First-principles data

Crystal  Symmetry  System  Method  Result
trigonal CaMg2N2 (calcium magnesium nitride)  P-3m1  -  r²SCAN  formation energy -0.99 eV/atom
tetragonal LuFe4P2 (lutetium iron phosphide)  P42/mnm  (211) surface plane  r²SCAN  work function 4.21 eV
tetragonal Na2Ni4CuSn3 intermetallic  I4/mmm  -  r2SCAN+rVV10  formation energy -0.13 eV/atom
Sc15VFeRu8Pt7  R3m  -  r²SCAN  density 9.25 g/cm³; energy above competing phases 75 meV/atom; cohesive energy 5.88 eV/atom; states at Fermi level 0.24 per eV per atom
Ni2AlSn2  P-3m1  -  GGA-PBEsol  magnetic moment 0.00 μB/atom
triclinic Li4CaMg2Si2N6  P-1  -  r²SCAN  calculated band gap 3.42 eV
triclinic Li2Mo3S4 (lithium molybdenum sulfide)  P1  neutral sulfur vacancy defect (Vac_S), S-rich conditions  r²SCAN  formation energy 3.89 eV
rhombohedral YRh3 intermetallic  R-3m  -  r²SCAN  volume 17.1 Å³/atom
orthorhombic BaY2O4 (barium yttrium oxide)  Pnma  -  r²SCAN  mean surface energy of the equilibrium shape 1.08 J/m²; share of the equilibrium shape on its main form of face 26 %; flatness of the equilibrium shape 1.05; elongation of the equilibrium shape 1.11; sphericity of the equilibrium shape 0.92; formation energy of a 5 nm particle -3.449 eV per atom
Ca4Ta6O19  I23  -  r²SCAN  density 6.49 g/cm³; energy above competing phases 116 meV/atom; cohesive energy 6.96 eV/atom
hexagonal YNi2 intermetallic  P6/mmm  (10-12) surface plane  r²SCAN  surface energy 1.68 J/m2
β-WB  Cmcm  (111) surface  r²SCAN  work function 4.78 eV
Na2Th3Ge3  P63/mcm  (10-10) surface  r2SCAN+rVV10  work function 3.93 eV
orthorhombic GaTi4Ge2SbO16  Pmma  -  r2SCAN+rVV10  shear modulus 109 GPa; Young's modulus 280 GPa
trigonal CaMgZnAs2 (calcium magnesium zinc arsenide)  P3m1  (10-11) surface plane  r²SCAN  surface energy 0.54 J/m2
Tb4Al13  Im-3m  -  r²SCAN  density 4.94 g/cm³; energy above competing phases 57 meV/atom; states at Fermi level 0.33 per eV per atom